YSc2Cu (No. 62)
functional: r²SCAN
plasma frequency: 0.95 eV
rms Fermi velocity: 1.20 ×10⁵ m/s
resistivity times mean free path: 73.3 ×10⁻¹⁶ Ω m²
lowest plasma frequency: 0.76 eV
highest plasma frequency: 1.12 eV
resistivity times mean free path along best axis: 61.1 ×10⁻¹⁶ Ω m²